Cs2RbAgTe2 in Cmcm by r2SCAN -> volume 45.5 Å³/atom